compound & case & method & remark & quadrupole coupling C_Q of ¹⁷O [MHz] & field-gradient asymmetry η \\
\hline
amorphous InGaZnO$_{4}$ & O atom (bonded to 3 In; 3.04 Å from the defect) at an O vacancy holding one H (charge +1; as H on metal; the missing O was bonded to 2 In and 1 Ga; nearest metals Ga at 1.9 Å, In at 2.1 Å, In at 2.7 Å, In at 3.5 Å and In at 3.6 Å) & r2SCAN meta-GGA & such values missed their lab check; a learned potential made the glass & 5.78 & 0.65 \\